[rev-vdW-DF2] atomic nitrogen occupying a subsurface interstice of aluminum/nickel-terminated NiAl(110), the most weakly bound atom of an adsorbed layer of 10.0 N atoms/nm² (7 per cell), with the others left on the surface, most stable site 2.15 to 4.3 Å deep (remark: the layer reconstructs the surface, and other reconstructions may be lower): N height above the topmost atoms of the clean surface = -2.15 Å, shortest N–Ni distance = 1.86 Å, shortest N–Al distance = 1.90 Å, distance between N and its nearest N neighbour in the adsorbed layer = 3.50 Å, N Bader charge = -1.96 e